Task: estimate the rVV10 result for C2H8MgN2O4S2 (P21/c) (at 8 GPa).
Answer: volume 9.2 A^3/atom

Task: estimate the DFT-PBEsol result for Co2P2O7 (P21/c) (remark: doubtful: the gap is so narrow that the bands may be inverted).
Answer: electron effective mass 5.68 m₀

Task: estimate the PET-OMat-S (machine-learned potential) result for NbAlCN (P4/mmm).
Answer: C44 86.85 GPa, maximum zone-centre vibrational frequency of the computational cell 667.8 cm^-1, VRH Poisson's ratio 0.280, aggregate compressional wave velocity V_P 8.409 km s⁻¹, polycrystalline shear wave velocity 4.647 km s⁻¹ and elastic Debye temperature θ_D 705.7 K

Q: What does PET-MAD-S 1.6+D3(BJ) (machine-learned potential) give for ordered K0.4Na0.6Br (C2/m)?
A: The volume is 29.9 A^3/atom.

Task: estimate the r2SCAN+rVV10 result for In3BN3Sb (P3m1).
Answer: formation enthalpy 0.10 eV atom⁻¹

Q: What does DFT-PBEsol give for CaSc2FeO6 (R-3)?
A: The volume is 11.6 A^3/atom.

Q: What does optB86b-vdW give for AlW2C (P63/mmc)?
A: The D(E) averaged from about 0.2 eV below to about 0.2 eV above E_F is 0.644 states/eV per atom.

Task: estimate the PET-OMat-S (machine-learned potential) result for SnCoPtMn (F-43m) (at 4 GPa).
Answer: volume 15.1 A^3/atom

Task: estimate the DFT (LDA) result for InAg3Se2 (R32) (on the lattice of Ag3AuSe2).
Answer: D(E) averaged from about 0.2 eV below to about 0.2 eV above E_F 0.593 states/eV per atom

Q: What does DFT-HSE06 give for VNb2Se4Te2 (P3m1)?
A: The theoretical band gap is 0.00 eV.

Q: What does TM give for PbHg3Se3Te (Pmm2) (remark: doubtful: it includes the strain energy of another functional's geometry)?
A: The formation enthalpy is -0.12 eV atom⁻¹.

Q: What does HSE03 give for SnCdBr6 (P3) (remark: doubtful: it includes the strain energy of another functional's geometry)?
A: The energy relative to the R-3 ordering is 18.43 meV/atom.